Crystal & Symmetry & Functional & Result \\
\hline
AgNaGeF6 & P-31c & r²SCAN & sodium electric field gradient (V_zz) 0.79 ×10²¹ V/m²; (V_xx − V_yy)/V_zz at the Na site 0.00; absolute value of the nuclear quadrupole coupling constant of sodium 1.99 MHz; highest-frequency Na NQR line 0.996 MHz; silver electric field gradient (V_zz) 1.62 ×10²¹ V/m²; (V_xx − V_yy)/V_zz at the Ag site 0.00 \\
MgNi3Sn2 & P6/mmm & r²SCAN & imaginary part of the interband dielectric function at 0.5 eV 40; imaginary part of the interband dielectric function at 0.75 eV 34; imaginary part of the interband dielectric function at 1 eV 35; imaginary part of the interband dielectric function at 1.25 eV 34; imaginary part of the interband dielectric function at 1.5 eV 19; imaginary part of the interband dielectric function at 2 eV 12 \\
C10H12S4 & P-1 & r²SCAN+rVV10 & electron effective mass for density of states calculations 5.6 m0; 300 K effective density of conduction-band states N_C 3.4e+20 cm⁻³; splitting between the lowest and second-lowest conduction bands 0.67 eV; hole eff. mass 1.7 m0; DOS effective mass m*_DOS (holes) 2.9 m0; N_v at 300 K 1.2e+20 cm⁻³ \\
NiNbBiSe3 & P21/m & r²SCAN & Fermi-level density of states g(E_F) in the presence of SOC 0.40 per eV per atom \\
CuRuTi4 & P4/mmm & r²SCAN & nearest-neighbour Ti–Ru distance 2.63 angstrom; nearest-neighbour Ti–Cu distance 2.70 angstrom \\
Nb2Fe3Si & P63/mmc & r²SCAN & modulus of rigidity (G) 109 GPa; tensile modulus 272 GPa; Poisson's ratio 0.25; crystal density 7.89 g/cm3; hydrostatic bulk modulus 178 GPa; universal anisotropy factor A_U 0.22 \\
BiSnLa4Se2 & P2/m & r²SCAN+rVV10 & Sn 5p electron count per atom (filled states) 3.0; occupied Sn 5p band center relative to the Fermi level -1.26 eV; Bi 6s electron count per atom (filled states) 1.5; occupied Bi 6s band center relative to the Fermi level -10.70 eV; Bi 6p electron count per atom (filled states) 3.6; occupied Bi 6p band center relative to the Fermi level -2.17 eV \\
V2MnRaLi2O8 & P-3 & r²SCAN+U & electron effective mass in the ab plane 8.9 m0; effective electron mass in the c direction 20 m0 \\